First-principles data

With hybrid DFT (HSE06), we obtain for the Sr–Sr complex (Sr_Hf–Sr_Hf) in HfO2 [Pca21, no. 29] (charge 0, spin 1, about C1 symmetry, nucleus: O with 1 O at 1.46 Å, 2 Hf at 2.09 to 2.56 Å and 2 Sr at 2.39 to 2.48 Å, part of the defect, 3.35 Å from the atom with the most spin) (remark: the electron may be partly the host's own) a smallest-magnitude principal value of the ¹⁷O hyperfine tensor of -0.39 MHz, a ¹⁷O principal hyperfine coupling constant (middle by magnitude) of 0.51 MHz, a ¹⁷O A-tensor eigenvalue of largest magnitude of 0.68 MHz and a core correction A1c to the ¹⁷O Fermi-contact hyperfine coupling of 0.14 MHz.
Calculations on Au on Zr's site in monoclinic ZrO2 [P21/c] (charge 0, spin 1/2, about C1 symmetry, nucleus: O with 1 Au at 1.98 Å and 2 Zr at 2.11 to 2.16 Å, 2.78 Å from the atom with the most spin) with hybrid DFT (HSE06) (remark: this charge is never the stable one) yield a smallest-magnitude principal value of the ¹⁷O hyperfine tensor of -2.23 MHz, a ¹⁷O principal hyperfine coupling constant (middle by magnitude) of -2.32 MHz, a ¹⁷O A-tensor eigenvalue of largest magnitude of -12.3 MHz and a core correction A1c to the ¹⁷O Fermi-contact hyperfine coupling of 2.58 MHz.
With hybrid DFT (HSE06), we obtain for the Ge–C complex (Ge_Al–C_Al) in alpha-Al2O3 (charge -1, spin 1/2, about C3 symmetry, nucleus: O with 3 Al at 1.84 to 1.93 Å and 1 Ge at 1.89 Å, 1.89 Å from the atom with the most spin, mean of 3 alike) (remark: this charge is never the stable one) a smallest-magnitude principal value of the ¹⁷O hyperfine tensor of -64.2 MHz, a ¹⁷O principal hyperfine coupling constant (middle by magnitude) of -64.7 MHz, a ¹⁷O A-tensor eigenvalue of largest magnitude of -116 MHz and a core correction A1c to the ¹⁷O Fermi-contact hyperfine coupling of 13.1 MHz.
Calculations on Ga on Hf's site next to N on O's site in HfZrO4 [Pc] (polar orthorhombic phase, Hf and Zr in alternate (001) planes, charge +3, spin 1/2, on the O site with 1 Hf and 2 Zr at a mean 2.11 Å, about C1 symmetry, nucleus: O with 1 N at 1.35 Å, 1 Hf at 2.16 Å and 1 Zr at 2.36 Å, 1.35 Å from the atom with the most spin) with hybrid DFT (HSE06) yield a smallest-magnitude principal value of the ¹⁷O hyperfine tensor of 10.2 MHz, a ¹⁷O principal hyperfine coupling constant (middle by magnitude) of 12.8 MHz, a ¹⁷O A-tensor eigenvalue of largest magnitude of -52.3 MHz and a core correction A1c to the ¹⁷O Fermi-contact hyperfine coupling of 15.3 MHz.
With hybrid DFT (HSE06), we obtain for the Zr–Hf complex (Zr_Si–Hf_Si) in quartz (SiO2) [P3221, no. 154] (charge -1, spin 1/2, about C1 symmetry, nucleus: O with 1 Si at 1.59 Å and 1 Zr at 1.97 Å, 1.97 Å from the atom with the most spin) (remark: a lower, rearranged state exists) a smallest-magnitude principal value of the ¹⁷O hyperfine tensor of -7.30 MHz, a ¹⁷O principal hyperfine coupling constant (middle by magnitude) of -7.75 MHz, a ¹⁷O A-tensor eigenvalue of largest magnitude of -13.6 MHz and a core correction A1c to the ¹⁷O Fermi-contact hyperfine coupling of 0.95 MHz.